Simulation summary

compound	space group	method	remark	maximum zone-center phonon frequency (no LO-TO splitting) [1/cm]
CdZnTe2	Pmm2	PET-OMat-S (machine-learned potential)	without LO-TO splitting	180